Computed values

## GaAl5In2Te4S4 (space group #8)
HSE06+D3 results
lattice constant a: 34.37 Å
cell parameter along the b axis: 3.872 Å
c: 6.703 Å
mass per unit volume: 4.073 g/cm3
mean NN distance: 2.515 Å
conventional unit cell angle β: 101.2 deg

## Sn6AuCo (space group #148), nickel-for-cobalt substitution, site fraction 1/4
DFT (r2SCAN) results
mean density of states in a window of roughly ±0.4 eV centred on EF: 0.440 states/eV per atom

## PtNb2 (space group #129)
HISS results
theoretical electronic band gap: 0.00 eV
measured: PtNb2 (P42/mnm): band gap = 0 eV (a metal, no gap)

## Mo4TiS8Se2, nanosheet
HISS+SOC results
remark: doubtful
conduction band minimum below the vacuum level: 5.99 eV

## (001) K2TeSe3 surface (space group #14), slab thickness = 6.3 Å
DFT (r2SCAN) results
E_vac − E_VBM: 5.37 eV

## ZnHgSe2 (space group #122)
WC results
bulk modulus: 57 GPa

## Ba2Sr2P2O (space group I4/mmm), (100) surface, 7.2 Å film
DFT-LDA results
theoretical electronic band gap: 0.00 eV

## KFr2I3 (space group #164)
PET-MAD-S 1.6 (machine-learned potential) results
Voigt–Reuss–Hill shear modulus: 5.08 GPa
VRH Young's modulus: 12.94 GPa
stiffness matrix element C11: 14.79 GPa
stiffness matrix element C12: 5.11 GPa
stiffness matrix element C13: 7.37 GPa
stiffness matrix element C33: 17.02 GPa